Simulation summary

(0001)-oriented BaNi2V2O8 surface [R-3, No. 148], outermost layer half a layer of Ba, subsurface O, from the bulk band edges by HSE06 => EA 1.65 eV